Relaxed structures from a DFT study of an adlayer of NO on Al/Cu-terminated θ-CuAl2(101)

They can include metastable forms and reference structures, such as a clean host or a free molecule. Learned potentials proposed many of the starting structures, and made any amorphous part.

A slab (Al48Cu24N8O8), relaxed in rev-vdW-DF2 with the first 30 atoms held:
88
Lattice="12.0884 0 0 -3.0221 11.6434 0 0 0 22.5" pbc="T T F"
Al 3.979 2.763 6
Al 10.023 2.763 6
Al 0.957 6.644 6
Al 7.001 6.644 6
Al -2.065 10.525 6
Al 3.979 10.525 6
Cu 0 1.254 6.348
Cu 6.044 1.254 6.348
Cu 3.022 5.135 6.348
Cu 9.066 5.135 6.348
Cu 0 9.016 6.348
Cu 6.044 9.016 6.348
Al 0.957 3.626 6.696
Al 7.001 3.626 6.696
Al 3.979 7.507 6.696
Al 10.023 7.507 6.696
Al 0.957 11.388 6.696
Al 7.001 11.388 6.696
Al 2.065 1.235 7.896
Al 8.11 1.235 7.896
Al -0.957 5.116 7.896
Al 5.088 5.116 7.896
Al 2.065 8.997 7.896
Al 8.11 8.997 7.896
Cu 3.022 3.607 8.244
Cu 9.066 3.607 8.244
Cu 0 7.488 8.244
Cu 6.044 7.488 8.244
Cu 3.022 11.369 8.244
Cu 9.066 11.369 8.244
Al 5.051 2.05 8.57
Al 11.134 2.096 8.559
Al 2.062 5.964 8.599
Al 8.121 6.023 8.609
Al -1.018 9.795 8.623
Al 5.05 9.836 8.595
Al 6.964 3.563 9.706
Al 3.944 7.495 9.749
Al 0.963 3.579 9.786
Al 0.933 11.339 9.803
Al 7.01 11.322 9.78
Al 10.033 7.471 9.985
Cu 9.013 2.061 10.136
Cu 6.039 5.939 10.13
Cu 0.014 5.962 10.139
Cu 2.918 9.818 10.086
Cu 3.005 2.045 10.155
Cu 8.983 9.785 10.183
Al 7.204 0.315 10.432
Al 4.021 4.383 10.356
Al 9.875 4.547 10.434
Al 1.163 0.353 10.457
Al 0.994 8.307 10.497
Al 6.906 8.391 10.536
Al 11.129 2.131 11.385
Al 5.052 2.059 11.713
Cu -0.235 4.325 11.914
Cu 6.027 4.271 11.913
Al 7.8 6.036 11.941
Cu 9.245 0.615 12.032
Al 2.132 6.309 11.999
Cu 3.144 0.494 12.092
N 3.193 4.725 12.063
Cu 3.358 8.472 12.078
N 6.408 0.767 12.178
N 0.323 0.949 12.157
Cu 9.258 8.422 12.211
Al 8.061 3.007 12.305
N 9.099 4.758 12.299
Al 4.939 6.67 12.278
Al -0.946 9.923 12.264
N 0.358 8.566 12.372
Al 2.206 10.752 12.354
Al 1.944 3.291 12.49
N 6.32 7.969 12.557
Al -0.787 6.799 12.705
O 1.427 1.589 12.991
O 4.322 5.102 13.038
O 10.289 5.196 13.042
Al 5.47 9.589 12.975
Al 8.743 10.936 12.988
O 7.451 1.393 13.07
O 7.643 7.454 13.076
O 1.584 9.133 13.109
N 6.857 10.813 13.127
N 0.799 5.825 13.21
O 0.876 4.42 13.602
O 7.628 11.233 14.356

A slab (Al48Cu24N10O10), relaxed in rev-vdW-DF2 with the first 30 atoms held:
92
Lattice="12.0884 0 0 -3.0221 11.6434 0 0 0 22.5" pbc="T T F"
Al 3.979 2.763 6
Al 10.023 2.763 6
Al 0.957 6.644 6
Al 7.001 6.644 6
Al -2.065 10.525 6
Al 3.979 10.525 6
Cu 0 1.254 6.348
Cu 6.044 1.254 6.348
Cu 3.022 5.135 6.348
Cu 9.066 5.135 6.348
Cu 0 9.016 6.348
Cu 6.044 9.016 6.348
Al 0.957 3.626 6.696
Al 7.001 3.626 6.696
Al 3.979 7.507 6.696
Al 10.023 7.507 6.696
Al 0.957 11.388 6.696
Al 7.001 11.388 6.696
Al 2.065 1.235 7.896
Al 8.11 1.235 7.896
Al -0.957 5.116 7.896
Al 5.088 5.116 7.896
Al 2.065 8.997 7.896
Al 8.11 8.997 7.896
Cu 3.022 3.607 8.244
Cu 9.066 3.607 8.244
Cu 0 7.488 8.244
Cu 6.044 7.488 8.244
Cu 3.022 11.369 8.244
Cu 9.066 11.369 8.244
Al 4.974 2.034 8.491
Al 11.055 2.026 8.538
Al 2.055 5.934 8.534
Al 8.124 6.087 8.565
Al -0.982 9.814 8.589
Al 5.136 9.948 8.557
Al 6.934 3.565 9.489
Al 3.987 7.423 9.637
Al 0.996 11.337 9.725
Al 0.995 3.432 9.803
Al 10.074 7.408 9.941
Cu 0.112 5.834 9.991
Cu 9.036 9.698 10.014
Cu 8.916 1.968 10.072
Cu 5.958 5.877 10.105
Cu 3.108 9.812 10.122
Cu 3.066 1.98 10.262
Al 9.665 4.641 10.421
Al 6.823 8.646 10.403
Al 7.344 11.487 10.425
Al 0.49 8.283 10.736
Al 7.408 0.144 10.75
Al 1.184 0.206 10.829
Al 4.105 4.309 10.903
Al 5.463 1.989 11.284
Al 10.856 2.352 11.457
N -1.069 7.602 11.609
Cu 2.69 8.027 11.595
N 11.622 0.672 11.653
N 8.486 5.112 11.736
Cu 6.68 4.187 11.812
Cu -0.217 4.378 11.778
Cu 0.187 10.542 11.932
N 6.082 8.474 12.137
Al 1.761 5.964 12.212
Al -2.053 9.127 12.242
O 6.168 7.027 12.549
Al 4.587 9.553 12.499
N 3.354 4.977 12.578
Cu 8.805 -0.001 12.863
N 9.844 2.667 13.004
Al 8 6.501 13.031
O 2.987 3.663 13.247
N 8.566 8.317 13.216
Cu 7.338 9.789 13.181
N 0.317 5.425 13.274
Al 8.931 4.256 13.427
Al 11.5 0.587 13.539
Al 4.778 6.109 13.521
N 3.309 8.581 13.497
N 7.024 4.874 13.649
Al -1.013 6.909 13.605
Al 1.407 8.887 13.573
O 9.858 1.422 13.824
Al 1.352 3.212 13.823
O 9.608 5.849 13.946
O -2.185 8.452 13.938
O 0.748 1.625 14.026
O 3.881 7.467 14.254
O 0.291 7.88 14.342
O 0.533 4.621 14.492
O 5.861 5.047 14.485

A slab (Al48Cu24N10O10), relaxed in rev-vdW-DF2 with the first 30 atoms held:
92
Lattice="12.0884 0 0 -3.0221 11.6434 0 0 0 22.5" pbc="T T F"
Al 3.979 2.763 6
Al 10.023 2.763 6
Al 0.957 6.644 6
Al 7.001 6.644 6
Al -2.065 10.525 6
Al 3.979 10.525 6
Cu 0 1.254 6.348
Cu 6.044 1.254 6.348
Cu 3.022 5.135 6.348
Cu 9.066 5.135 6.348
Cu 0 9.016 6.348
Cu 6.044 9.016 6.348
Al 0.957 3.626 6.696
Al 7.001 3.626 6.696
Al 3.979 7.507 6.696
Al 10.023 7.507 6.696
Al 0.957 11.388 6.696
Al 7.001 11.388 6.696
Al 2.065 1.235 7.896
Al 8.11 1.235 7.896
Al -0.957 5.116 7.896
Al 5.088 5.116 7.896
Al 2.065 8.997 7.896
Al 8.11 8.997 7.896
Cu 3.022 3.607 8.244
Cu 9.066 3.607 8.244
Cu 0 7.488 8.244
Cu 6.044 7.488 8.244
Cu 3.022 11.369 8.244
Cu 9.066 11.369 8.244
Al 5.057 2.058 8.564
Al 11.156 2.117 8.61
Al 2.041 5.949 8.588
Al 8.077 6.003 8.581
Al 5.069 9.847 8.58
Al -0.939 9.86 8.596
Al 6.965 3.564 9.709
Al 3.923 7.495 9.73
Al 10.004 7.462 9.846
Al 0.976 11.344 9.845
Al 7.032 11.327 9.799
Al 0.945 3.571 9.872
Cu -0.01 5.927 10.117
Cu 5.973 5.941 10.133
Cu 2.956 9.831 10.102
Cu 9.079 9.838 10.12
Cu 2.983 2.017 10.15
Cu 9.072 2.096 10.172
Al 7.258 0.345 10.372
Al 3.926 4.372 10.415
Al 1.057 8.239 10.396
Al 9.818 4.645 10.463
Al 6.807 8.444 10.525
Al 1.069 0.46 10.59
Al 5.097 2.066 11.578
Al 11.102 2.2 11.575
Cu 5.983 4.291 11.907
Al -0.909 9.963 11.9
Cu 9.252 0.565 12.04
Cu -0.314 4.46 12.02
Al 7.683 6.124 12.004
Al 2.013 6.3 12.045
Cu 8.932 8.395 11.956
Cu 3.138 0.592 12.147
N 6.437 0.774 12.061
N 3.077 4.704 12.133
Cu 3.243 8.422 12.056
N 0.277 8.505 12.133
Al 8.061 3.063 12.318
N 9.034 4.896 12.329
Al 4.831 6.653 12.27
N 0.25 0.946 12.387
N 6.119 8.052 12.515
Al 2.457 10.699 12.562
Al 1.76 3.389 12.678
O 7.447 1.425 13.007
O 10.23 5.404 13.035
O 1.404 9.103 12.99
Al 5.339 9.684 13.042
O 1.403 1.645 13.126
O 4.242 5.094 13.068
Al -0.857 7.054 13.067
O 7.401 7.542 13.127
N 6.819 10.809 13.244
N 0.704 5.946 13.312
N -2.141 9.607 13.258
Al 8.686 11.005 13.415
N 4.231 0.066 13.665
O 0.764 4.56 13.788
O -1.946 8.295 13.914
O 7.374 11.381 14.548
O 3.924 0.246 14.826

A slab (Al48Cu24N10O10), relaxed in rev-vdW-DF2 with the first 30 atoms held:
92
Lattice="12.0884 0 0 -3.0221 11.6434 0 0 0 22.5" pbc="T T F"
Al 3.979 2.763 6
Al 10.023 2.763 6
Al 0.957 6.644 6
Al 7.001 6.644 6
Al -2.065 10.525 6
Al 3.979 10.525 6
Cu 0 1.254 6.348
Cu 6.044 1.254 6.348
Cu 3.022 5.135 6.348
Cu 9.066 5.135 6.348
Cu 0 9.016 6.348
Cu 6.044 9.016 6.348
Al 0.957 3.626 6.696
Al 7.001 3.626 6.696
Al 3.979 7.507 6.696
Al 10.023 7.507 6.696
Al 0.957 11.388 6.696
Al 7.001 11.388 6.696
Al 2.065 1.235 7.896
Al 8.11 1.235 7.896
Al -0.957 5.116 7.896
Al 5.088 5.116 7.896
Al 2.065 8.997 7.896
Al 8.11 8.997 7.896
Cu 3.022 3.607 8.244
Cu 9.066 3.607 8.244
Cu 0 7.488 8.244
Cu 6.044 7.488 8.244
Cu 3.022 11.369 8.244
Cu 9.066 11.369 8.244
Al 5.083 2.084 8.573
Al 11.136 2.103 8.614
Al 2.038 5.953 8.59
Al 8.066 5.993 8.591
Al -0.977 9.832 8.581
Al 5.072 9.842 8.574
Al 3.932 7.479 9.737
Al 6.985 3.547 9.805
Al 10.021 7.473 9.842
Al 7.027 11.325 9.805
Al 0.94 11.35 9.752
Al 0.918 3.582 9.868
Cu 2.953 2.062 10.128
Cu -0.001 5.937 10.124
Cu 2.955 9.809 10.062
Cu 9.055 9.825 10.111
Cu 9.048 2.073 10.195
Cu 5.973 5.905 10.16
Al 7.228 0.315 10.408
Al 3.942 4.399 10.431
Al 9.894 4.603 10.389
Al 1.064 8.241 10.396
Al 6.82 8.422 10.515
Al 1.045 0.435 10.563
Al 5.067 2.078 11.55
Al 11.092 2.163 11.624
Al 7.725 6.125 11.908
Al -0.893 9.959 11.931
Cu 3.147 0.548 12.005
Cu 9.253 0.519 12.042
Cu -0.3 4.436 12.02
Cu 8.958 8.404 11.955
N 6.366 0.774 12.112
Cu 5.975 4.303 12.082
N 3.067 4.75 12.121
N 9.083 4.891 12.137
Al 2.02 6.352 12.085
N 0.297 8.503 12.146
Cu 3.27 8.501 12.094
Al 4.822 6.7 12.287
Al 2.194 10.754 12.306
N 0.283 0.93 12.393
Al 8.217 3.018 12.476
N 6.187 8.01 12.541
Al 1.796 3.376 12.639
O 7.421 1.34 12.978
O 10.203 5.405 12.977
O 1.428 9.169 13.027
Al 5.39 9.644 13.028
O 1.468 1.615 13.1
O 4.203 5.145 13.076
Al -0.868 7.036 13.052
O 7.467 7.48 13.11
N 0.7 5.937 13.319
N -2.128 9.58 13.277
N 6.847 10.79 13.269
Al 8.711 10.989 13.427
N 7.053 3.926 13.706
O 0.767 4.538 13.761
O -1.911 8.286 13.948
O 7.406 11.37 14.565
O 6.629 4.056 14.83

A slab (Al48Cu24N10O10), relaxed in rev-vdW-DF2 with the first 30 atoms held:
92
Lattice="12.0884 0 0 -3.0221 11.6434 0 0 0 22.5" pbc="T T F"
Al 3.979 2.763 6
Al 10.023 2.763 6
Al 0.957 6.644 6
Al 7.001 6.644 6
Al -2.065 10.525 6
Al 3.979 10.525 6
Cu 0 1.254 6.348
Cu 6.044 1.254 6.348
Cu 3.022 5.135 6.348
Cu 9.066 5.135 6.348
Cu 0 9.016 6.348
Cu 6.044 9.016 6.348
Al 0.957 3.626 6.696
Al 7.001 3.626 6.696
Al 3.979 7.507 6.696
Al 10.023 7.507 6.696
Al 0.957 11.388 6.696
Al 7.001 11.388 6.696
Al 2.065 1.235 7.896
Al 8.11 1.235 7.896
Al -0.957 5.116 7.896
Al 5.088 5.116 7.896
Al 2.065 8.997 7.896
Al 8.11 8.997 7.896
Cu 3.022 3.607 8.244
Cu 9.066 3.607 8.244
Cu 0 7.488 8.244
Cu 6.044 7.488 8.244
Cu 3.022 11.369 8.244
Cu 9.066 11.369 8.244
Al 2.031 5.989 8.409
Al 5.024 2.01 8.492
Al 10.973 1.995 8.542
Al -0.866 9.902 8.494
Al 5.045 9.914 8.516
Al 8.11 5.973 8.755
Al 3.929 7.542 9.477
Al 0.827 3.562 9.572
Al 0.878 11.382 9.794
Al -1.778 7.571 9.92
Cu 5.839 5.77 9.958
Cu 9.321 9.769 10
Cu 8.954 1.76 10.073
Cu 2.904 2.216 10.152
Cu 0.321 6.012 10.222
Cu 4.902 3.62 10.29
Al 7.348 3.694 10.254
Cu 2.906 9.777 10.262
N 9.134 6.227 10.361
Al 0.78 0.787 10.473
Al 6.627 0.839 10.586
Al 7.283 11.292 10.569
Al 9.99 4.449 10.675
Al 3.054 5.097 10.75
Al 1.024 8.231 10.9
Al 6.165 7.834 11.115
N 6.712 9.581 11.314
N 11.441 0.682 11.705
Al 4.89 10.061 11.676
Cu 3.523 7.876 11.843
Cu 2.835 0.702 11.934
N 8.37 4.193 11.888
Cu 0.251 4.343 11.86
Al -1.328 10.239 11.922
Al 8.44 6.083 12.133
Cu 8.59 0.628 12.209
Cu 8.292 9.407 12.343
Al 1.897 10.847 12.282
N 5.721 0.968 12.42
Al 5.3 5.299 12.443
O 6.662 6.569 12.383
N -0.041 8.919 12.356
Al 11.053 2.435 12.452
N 3.484 5.885 12.498
Al 4.687 2.56 12.551
Al 1.639 6.082 12.862
Al 7.714 2.92 13.105
O 9.577 6.991 13.072
O 6.909 1.257 13.302
Al 1.526 2.912 13.317
O 5.913 3.766 13.25
O 0.878 9.741 13.271
N 9.468 2.056 13.383
O 3.15 2.257 13.368
Al 11.622 0.21 13.548
N -2.463 10.225 13.488
Al -1.157 7.919 13.652
O 0.246 1.831 13.872
O 9.81 0.703 13.978
N 0.392 6.82 14.204
O -1.901 9.36 14.502
O 0.543 6.405 15.389

A slab (Al48Cu24N12O12), relaxed in rev-vdW-DF2 with the first 30 atoms held:
96
Lattice="12.0884 0 0 -3.0221 11.6434 0 0 0 22.5" pbc="T T F"
Al 3.979 2.763 6
Al 10.023 2.763 6
Al 0.957 6.644 6
Al 7.001 6.644 6
Al -2.065 10.525 6
Al 3.979 10.525 6
Cu 0 1.254 6.348
Cu 6.044 1.254 6.348
Cu 3.022 5.135 6.348
Cu 9.066 5.135 6.348
Cu 0 9.016 6.348
Cu 6.044 9.016 6.348
Al 0.957 3.626 6.696
Al 7.001 3.626 6.696
Al 3.979 7.507 6.696
Al 10.023 7.507 6.696
Al 0.957 11.388 6.696
Al 7.001 11.388 6.696
Al 2.065 1.235 7.896
Al 8.11 1.235 7.896
Al -0.957 5.116 7.896
Al 5.088 5.116 7.896
Al 2.065 8.997 7.896
Al 8.11 8.997 7.896
Cu 3.022 3.607 8.244
Cu 9.066 3.607 8.244
Cu 0 7.488 8.244
Cu 6.044 7.488 8.244
Cu 3.022 11.369 8.244
Cu 9.066 11.369 8.244
Al 10.877 2.039 8.511
Al 1.986 5.962 8.489
Al 5.087 9.886 8.52
Al 8.119 5.957 8.569
Al -0.917 9.919 8.645
Al 4.958 2.085 8.762
Al 0.761 3.589 9.448
Al 4.045 7.465 9.586
Al 10.044 7.392 9.709
Al 7.099 11.276 9.652
Al 7.062 3.502 9.752
Cu 1.612 8.047 10.046
Cu 3.774 5.025 10.104
Cu 2.665 2.18 10.181
Cu 0.204 5.95 10.236
Cu 6.088 5.906 10.214
Cu 9.116 9.748 10.2
Cu 3.246 9.857 10.225
Al 1.03 11.048 10.159
Al 0.463 1.007 10.349
N 4.481 1.237 10.449
Cu 8.76 1.63 10.433
Al 6.692 8.418 10.484
Al 6.424 0.768 10.842
Al 8.764 5.315 11.235
Al -0.359 8.9 11.169
Cu 5.347 10.729 11.183
Cu 1.879 4.289 11.422
N 7.144 4.361 11.456
N -1.326 7.342 11.528
N -0.269 1.614 11.907
O 10.31 4.695 11.872
Al 2.685 7.01 11.853
N 5.977 9.08 12.108
O 0.817 11.093 12.109
Cu 7.723 9.855 12.24
Al 10.691 3.038 12.336
Al 4.189 1.314 12.364
O 6.019 1.467 12.532
N 8.995 2.203 12.487
Al 9.268 8.059 12.513
N 2.748 5.392 12.67
N 8.297 6.463 12.711
N 0.052 9.957 12.767
Al 7.191 2.827 12.857
Al -0.981 6.048 13.021
Cu -2.006 10.356 12.99
Al 11.035 0.371 13.102
O 2.768 2.008 13.066
Al 4.822 8.182 13.137
N 3.039 8.378 13.126
Al 6.729 5.452 13.167
Al 1.049 1.908 13.313
O 9.379 1.048 13.36
Al 1.304 8.699 13.442
O 5.276 3.987 13.543
O -0.141 3.349 13.675
O 5.361 6.572 13.654
O 9.467 6.667 13.761
O 0.487 7.181 13.813
N -0.03 4.779 13.996
Al 4.083 5.24 13.999
O 0.434 0.425 14.107
Al 1.55 5.659 14.204
N 6.748 3.963 14.265
O 2.921 5.501 15.265

A slab (Al48Cu24N12O12), relaxed in rev-vdW-DF2 with the first 30 atoms held:
96
Lattice="12.0884 0 0 -3.0221 11.6434 0 0 0 22.5" pbc="T T F"
Al 3.979 2.763 6
Al 10.023 2.763 6
Al 0.957 6.644 6
Al 7.001 6.644 6
Al -2.065 10.525 6
Al 3.979 10.525 6
Cu 0 1.254 6.348
Cu 6.044 1.254 6.348
Cu 3.022 5.135 6.348
Cu 9.066 5.135 6.348
Cu 0 9.016 6.348
Cu 6.044 9.016 6.348
Al 0.957 3.626 6.696
Al 7.001 3.626 6.696
Al 3.979 7.507 6.696
Al 10.023 7.507 6.696
Al 0.957 11.388 6.696
Al 7.001 11.388 6.696
Al 2.065 1.235 7.896
Al 8.11 1.235 7.896
Al -0.957 5.116 7.896
Al 5.088 5.116 7.896
Al 2.065 8.997 7.896
Al 8.11 8.997 7.896
Cu 3.022 3.607 8.244
Cu 9.066 3.607 8.244
Cu 0 7.488 8.244
Cu 6.044 7.488 8.244
Cu 3.022 11.369 8.244
Cu 9.066 11.369 8.244
Al 5.064 2.07 8.561
Al 11.151 2.116 8.599
Al 2.035 5.949 8.591
Al 8.061 5.973 8.593
Al 5.061 9.838 8.582
Al -0.95 9.856 8.59
Al 7.012 3.519 9.76
Al 3.927 7.486 9.751
Al 9.99 7.464 9.818
Al 0.954 11.343 9.827
Al 7.02 11.329 9.798
Al 0.914 3.567 9.865
Cu 2.968 2.03 10.139
Cu -0.032 5.93 10.097
Cu 2.948 9.838 10.083
Cu 9.069 9.847 10.114
Cu 9.115 2.065 10.17
Cu 5.974 5.9 10.167
Al 7.268 0.359 10.377
Al 3.95 4.373 10.437
Al 1.058 8.247 10.371
Al 9.856 4.515 10.468
Al 6.817 8.412 10.523
Al 1.038 0.486 10.589
Al 5.083 2.081 11.518
Al 11.047 2.205 11.803
Al -0.906 9.958 11.85
Al 7.722 6.146 11.942
Cu 9.218 0.5 12.048
N 6.381 0.786 12.027
Cu 6.027 4.266 12.021
Cu -0.291 4.504 12.007
Al 1.991 6.329 12.027
Cu 8.936 8.415 11.953
Cu 3.135 0.598 12.124
N 3.016 4.726 12.086
N 0.283 8.501 12.11
Cu 3.252 8.465 12.052
N 9.061 4.9 12.213
Al 4.812 6.664 12.306
N 0.279 0.928 12.391
Al 2.402 10.732 12.521
N 6.143 8.003 12.579
Al 1.744 3.404 12.682
Al 8.207 3.101 12.838
O 7.393 1.389 12.945
O 10.221 5.458 12.985
O 1.4 9.12 12.969
Al 5.361 9.656 13.013
O 1.437 1.647 13.119
O 4.05 5.199 13.091
Al -0.857 7.068 13.074
O 7.442 7.51 13.131
N -2.111 9.608 13.238
N 0.705 5.968 13.312
N 6.851 10.779 13.272
N 9.939 2.408 13.408
Al 8.726 10.998 13.424
N 4.215 0.089 13.664
N 6.513 4.317 13.819
O 0.76 4.58 13.786
O -1.905 8.327 13.928
O 7.527 3.833 14.427
O 10.309 2.122 14.556
O 7.397 11.203 14.593
O 3.868 0.269 14.809

A slab (Al48Cu24N12O12), relaxed in rev-vdW-DF2 with the first 30 atoms held:
96
Lattice="12.0884 0 0 -3.0221 11.6434 0 0 0 22.5" pbc="T T F"
Al 3.979 2.763 6
Al 10.023 2.763 6
Al 0.957 6.644 6
Al 7.001 6.644 6
Al -2.065 10.525 6
Al 3.979 10.525 6
Cu 0 1.254 6.348
Cu 6.044 1.254 6.348
Cu 3.022 5.135 6.348
Cu 9.066 5.135 6.348
Cu 0 9.016 6.348
Cu 6.044 9.016 6.348
Al 0.957 3.626 6.696
Al 7.001 3.626 6.696
Al 3.979 7.507 6.696
Al 10.023 7.507 6.696
Al 0.957 11.388 6.696
Al 7.001 11.388 6.696
Al 2.065 1.235 7.896
Al 8.11 1.235 7.896
Al -0.957 5.116 7.896
Al 5.088 5.116 7.896
Al 2.065 8.997 7.896
Al 8.11 8.997 7.896
Cu 3.022 3.607 8.244
Cu 9.066 3.607 8.244
Cu 0 7.488 8.244
Cu 6.044 7.488 8.244
Cu 3.022 11.369 8.244
Cu 9.066 11.369 8.244
Al 5.076 2.081 8.567
Al 11.148 2.118 8.607
Al 2.036 5.944 8.588
Al 8.063 5.972 8.593
Al 5.059 9.837 8.569
Al -0.951 9.858 8.589
Al 3.922 7.488 9.735
Al 7.015 3.526 9.804
Al 9.991 7.47 9.812
Al 0.949 11.344 9.822
Al 7.021 11.333 9.78
Al 0.918 3.566 9.88
Cu 2.962 2.031 10.141
Cu -0.02 5.931 10.101
Cu 5.961 5.897 10.146
Cu 2.945 9.827 10.082
Cu 9.072 9.857 10.113
Cu 9.117 2.075 10.216
Al 7.277 0.335 10.374
Al 3.91 4.394 10.432
Al 9.896 4.505 10.444
Al 1.057 8.242 10.379
Al 6.81 8.444 10.505
Al 1.015 0.505 10.605
Al 5.083 2.086 11.494
Al -0.923 9.959 11.845
Al 11.027 2.217 11.889
Al 7.724 6.141 11.886
Cu 8.943 8.417 11.944
Cu 9.238 0.445 12.035
N 6.365 0.77 12.007
Cu 5.949 4.32 12.048
Cu -0.278 4.51 12.019
Cu 3.126 0.6 12.123
N 3.038 4.742 12.128
Al 1.996 6.345 12.066
N 0.268 8.504 12.109
Cu 3.249 8.471 12.07
N 9.072 4.906 12.166
Al 4.817 6.691 12.274
N 0.273 0.941 12.423
N 6.16 8.034 12.503
Al 2.371 10.731 12.507
Al 8.232 3.025 12.689
Al 1.755 3.414 12.706
O 7.383 1.336 12.93
O 10.202 5.47 12.971
O 1.379 9.127 12.972
Al 5.36 9.661 13.025
O 1.444 1.655 13.141
O 4.163 5.16 13.078
Al -0.868 7.075 13.077
O 7.441 7.503 13.084
N -2.119 9.604 13.244
N 0.695 5.976 13.333
N 6.855 10.763 13.316
Al 8.728 10.998 13.447
N 9.916 2.472 13.486
N 4.209 0.097 13.663
N 6.902 3.961 13.71
O 0.755 4.588 13.808
O -1.9 8.334 13.947
O 10.223 2.18 14.648
O 7.408 11.234 14.617
O 3.861 0.275 14.809
O 6.443 4.133 14.816

A slab (Al48Cu24N12O12), relaxed in rev-vdW-DF2 with the first 30 atoms held:
96
Lattice="12.0884 0 0 -3.0221 11.6434 0 0 0 22.5" pbc="T T F"
Al 3.979 2.763 6
Al 10.023 2.763 6
Al 0.957 6.644 6
Al 7.001 6.644 6
Al -2.065 10.525 6
Al 3.979 10.525 6
Cu 0 1.254 6.348
Cu 6.044 1.254 6.348
Cu 3.022 5.135 6.348
Cu 9.066 5.135 6.348
Cu 0 9.016 6.348
Cu 6.044 9.016 6.348
Al 0.957 3.626 6.696
Al 7.001 3.626 6.696
Al 3.979 7.507 6.696
Al 10.023 7.507 6.696
Al 0.957 11.388 6.696
Al 7.001 11.388 6.696
Al 2.065 1.235 7.896
Al 8.11 1.235 7.896
Al -0.957 5.116 7.896
Al 5.088 5.116 7.896
Al 2.065 8.997 7.896
Al 8.11 8.997 7.896
Cu 3.022 3.607 8.244
Cu 9.066 3.607 8.244
Cu 0 7.488 8.244
Cu 6.044 7.488 8.244
Cu 3.022 11.369 8.244
Cu 9.066 11.369 8.244
Al 4.911 1.96 8.549
Al 2.006 5.91 8.509
Al 5.058 9.925 8.541
Al 11.013 2.037 8.568
Al -0.786 9.994 8.657
Al 7.921 5.88 8.795
Al 6.87 3.429 9.563
Al 3.964 7.372 9.609
Al 0.966 3.571 9.736
Al 10.037 7.48 9.897
Cu 9.182 9.756 10.035
Cu 0.06 5.914 10.108
Cu 2.954 9.649 10.054
Cu 8.893 2.063 10.168
Cu 5.751 5.774 10.161
Al 6.839 8.766 10.213
Al 1.098 11.497 10.192
Cu 3.008 2.127 10.269
Al 9.954 4.563 10.389
Al 7.342 11.559 10.399
Al 7.206 0.227 10.476
Al 0.887 0.809 10.458
N 8.81 6.142 10.512
Al 0.859 8.187 10.561
Al 3.829 4.389 10.853
N 2.609 11.456 11.472
N 11.546 0.764 11.696
Cu 3.009 7.965 11.738
Cu 6.132 3.901 11.765
Al -1.247 10.261 11.801
Al 10.654 2.416 11.934
Cu -0.138 4.376 11.879
N 6.622 8.552 12.068
N -0.128 8.777 12.111
Cu 8.775 0.561 12.254
Cu 2.777 0.779 12.329
Al 8.197 6.275 12.33
Al 1.51 6.074 12.393
Al 5.15 1.423 12.45
O 6.528 7.132 12.515
N 3.246 5.17 12.573
Cu 8.288 9.34 12.591
Al 5.467 9.913 12.681
Al 4.92 6.232 12.937
Al 2.28 10.265 12.961
Al 1.489 3.171 13.14
O 9.447 7.186 13.083
O 0.99 9.036 13.08
O 6.533 2.101 13.23
N 7.505 4.717 13.152
N 3.883 9.199 13.278
N 9.627 1.938 13.44
N -2.364 10.323 13.365
Al -0.054 0.483 13.522
Al 8.029 2.926 13.462
O 3.052 3.973 13.462
O 3.859 7.686 13.526
Al -1.16 7.955 13.537
O 6.05 4.91 13.603
N 4.293 0.158 13.746
O 1.378 1.534 13.707
N 0.327 6.674 13.928
O 10.563 1.241 14.356
O -1.699 9.488 14.37
O 3.974 0.307 14.949
O 0.517 6.214 15.069

A slab (Al48Cu24N12O12), relaxed in rev-vdW-DF2 with the first 30 atoms held:
96
Lattice="12.0884 0 0 -3.0221 11.6434 0 0 0 22.5" pbc="T T F"
Al 3.979 2.763 6
Al 10.023 2.763 6
Al 0.957 6.644 6
Al 7.001 6.644 6
Al -2.065 10.525 6
Al 3.979 10.525 6
Cu 0 1.254 6.348
Cu 6.044 1.254 6.348
Cu 3.022 5.135 6.348
Cu 9.066 5.135 6.348
Cu 0 9.016 6.348
Cu 6.044 9.016 6.348
Al 0.957 3.626 6.696
Al 7.001 3.626 6.696
Al 3.979 7.507 6.696
Al 10.023 7.507 6.696
Al 0.957 11.388 6.696
Al 7.001 11.388 6.696
Al 2.065 1.235 7.896
Al 8.11 1.235 7.896
Al -0.957 5.116 7.896
Al 5.088 5.116 7.896
Al 2.065 8.997 7.896
Al 8.11 8.997 7.896
Cu 3.022 3.607 8.244
Cu 9.066 3.607 8.244
Cu 0 7.488 8.244
Cu 6.044 7.488 8.244
Cu 3.022 11.369 8.244
Cu 9.066 11.369 8.244
Al 11.125 2.164 8.539
Al 7.915 5.847 8.495
Al 1.998 5.901 8.519
Al -0.98 9.835 8.489
Al 5.109 2.076 8.61
Al 5.072 9.877 8.626
Al 7.131 11.506 9.543
Al 0.979 3.589 9.679
Al 4.109 7.35 9.711
Al 7.18 3.469 9.798
Al 9.984 7.293 9.822
Al 0.99 11.307 9.771
Cu 1.74 7.763 10.116
Cu 9.164 9.607 10.098
Cu 3.053 2.011 10.161
Cu 9.144 2.025 10.207
Cu -0.035 5.909 10.155
Al 1.275 0.25 10.263
Cu 5.798 5.517 10.346
Al 7.189 7.892 10.344
Cu 3.12 9.844 10.255
Cu -0.337 8.971 10.72
Al 3.384 4.697 10.843
Cu 8.436 5.536 10.857
Cu 5.198 2.875 11.029
Cu 5.688 10.477 11.022
Cu -0.62 2.394 11.06
N 0.096 0.49 11.599
N 6.252 8.655 11.7
O 3.165 10.547 12.271
N 2.445 5.194 12.431
Al 7.116 0.447 12.622
Al 9.432 3.179 12.586
Al 10.709 0.061 12.694
Al 3.746 1.426 12.684
Al 0.968 3.909 12.696
N 0.117 8.499 12.689
N 5.58 1.631 12.751
N 8.818 4.944 12.789
Al 1.248 6.866 12.8
Al 10.275 6.083 12.868
Al 4.709 8.531 12.859
Al 1.569 9.75 12.872
O -0.095 5.557 12.99
N 5.827 11.156 12.961
N 11.326 2.852 13.122
Al -1.661 9.269 13.062
Al 1.015 0.876 13.166
O 8.115 2.107 13.2
O 2.11 2.27 13.173
N 2.863 8.287 13.223
Al 7.269 9.023 13.22
Al 7.096 5.922 13.34
O 8.564 10.2 13.323
N 0.488 11.304 13.254
Al 6.571 2.974 13.416
O 5.305 6.889 13.413
O -1.005 10.991 13.496
Al 3.841 5.814 13.624
N 9.615 7.652 13.569
O 8.072 7.495 13.745
O 11.438 1.455 13.837
O 5.715 9.852 13.877
N 6.24 4.54 14.204
O 2.543 7.11 14.177
O 4.752 4.457 14.313
